Calculated properties

1. tetragonal As$_2$CaPd$_2$ (I4/mmm), -1.5% biaxial strain in the (001) plane: r²SCAN (remark: without LO-TO splitting) top optical phonon 241 cm⁻¹
2. cubic BiK$_2$O$_6$Ta (Fm$\bar{3}$m): MACE-MPA-0 (machine-learned potential) (remark: without LO-TO splitting) top optical phonon 753 cm⁻¹
3. trigonal Mg$_6$S$_4$SeTe (P3m1): SevenNet-0 (machine-learned potential) (remark: without LO-TO splitting) top optical phonon 358 cm⁻¹
4. orthorhombic AsClGa$_2$ (Pmn2$_1$), +2% biaxial strain in the (001) plane, other dimensions held: GGA-PBEsol (remark: without LO-TO splitting) top optical phonon 282 cm⁻¹
5. SnSiO4 (Cmmm), +1.5% biaxial strain in the (010) plane: GGA-PBEsol (remark: without LO-TO splitting) top optical phonon 799 cm⁻¹
6. hexagonal delafossite CuO$_2$Sc, +2.4% biaxial strain in the (10-10) plane: PET-OMat-S+D3(BJ) (machine-learned potential) (remark: without LO-TO splitting) top optical phonon 687 cm⁻¹
7. trigonal CoN$_2$ (P$\bar{3}$m1): vdW-DF-cx (remark: without LO-TO splitting) top optical phonon 547 cm⁻¹
8. cubic O$_4$SiTi (F$\bar{4}$3m): rigid-ion Morse (force field) (remark: without LO-TO splitting) top optical phonon 1057 cm⁻¹
9. tetragonal CuMo$_9$PtRu (P4mm): MACE-MPA-0 (machine-learned potential) (remark: without LO-TO splitting) top optical phonon 206 cm⁻¹
10. monoclinic O$_6$Se$_2$Ti (P2$_1$/c), +3% biaxial strain in the (100) plane: GGA-PBE (remark: without LO-TO splitting) top optical phonon 861 cm⁻¹
11. HfSSe (P-3m1), at 8 GPa: r²SCAN+rVV10 (remark: without LO-TO splitting) top optical phonon 354 cm⁻¹
12. tetragonal O$_2$Ru (P4$_2$/mnm), at 3 GPa: WC (remark: without LO-TO splitting) top optical phonon 742 cm⁻¹ [experimental value: O2Ru (rutile, P42/mnm) at ambient pressure: highest zone-centre phonon 716 cm⁻¹ (single crystal, B2g, highest of Raman-active modes only, Raman scattering)]